| crystal | system | functional | remark | log10(k$_{rev}$/s⁻¹) at 300 °C, per site at unit coverages |
|---|---|---|---|---|
| formation of 2 SiH$_3$* from Si$_2$H$_6$* on Mo(110) at a precoverage of 2.7 N(CH$_3$)$_2$ nm⁻² | periodic surface cell of 1.12 square nanometres | harmonic transition-state theory on RPBE//rev-vdW-DF2 | only an estimate, as no saddle converged; may be too fast, as any rise to the separated fragments isn't counted; a reactant or product has no intact minimum | -17.2 |